1. C [Fd-3m], under a constant hydrostatic pressure of 4 GPa, in shear on (111) along [11-2], other stresses relaxed, stress and strain counted from the hydrostatic state: DFT-r2SCAN bond length d of the most stretched C–C pair at a shear strain of 17.5% 1.606 Å, bond length d of the most stretched C–C pair at a shear strain of 21% 1.621 Å, bond length d of the most stretched C–C pair at a shear strain of 24.5% 1.637 Å, bond length d of the most stretched C–C pair at a shear strain of 28% 1.651 Å, bond length d of the most stretched C–C pair at a shear strain of 31.5% 1.680 Å, bond length d of the most stretched C–C pair at a shear strain of 33.2% 1.713 Å